MACE-MPA-0 (machine-learned potential) run on GeSi5 (Imm2) finished: volume = 21 A^3/atom
hybrid DFT (HSE06) run on ordered GaP0.5As0.5 (P3m1), +3.38% shear strain between [11-20] and [1-100] finished: lowest optical phonon frequency at Γ (imaginary shown as negative) = 42.84 cm^-1